| crystal | space group | system | functional | remark | ionisation energy [eV] |
|---|---|---|---|---|---|
| Pb5S3SeTe | R3m | (11-20) surface, 4.3 Å film | HSEsol | - | 5.15 |
| Mg2SnS3(010) surface | No. 71 | t_film = 8.2 Å | HSE06 | - | 4.70 |
| Al3P2As(11-20) surface | No. 156 | t_film = 9.8 Å | PBEsol | - | 5.56 |
| BiSb3Se2Te4 | No. 6 | two-dimensional structure, 2L | HSE06@PBE | doubtful | 4.62 |
| GaAlP2 | R3m | (11-20) surface, 5.8 Å film | HSE06@PBE | - | 6.03 |
| La2O2Se | P-3m1 | (11-20) surface, 6.1 Å film | HSE06@PBE | - | 4.55 |
| HfSSe | - | neutral S-on-Se antisite in a sheet, 36-atom cell | HSE06 | - | 6.44 |
| ordered AlP0.5As0.5(11-20) surface | No. 160 | t_film = 3.9 Å | HSE06@PBE | - | 6.33 |